Simulation summary

PBE run on monoclinic Co3Pd2Ni3 (Pm, monoclinic), -2% biaxial strain in the (001) plane finished: computed band-gap energy = 0.00 eV
GW (G₀W₀@PBEsol) run on rhombohedral Mg2AsI (R3m, rhombohedral), +3% uniaxial strain along [11-20], other dimensions held finished: computed band-gap energy = 1.46 eV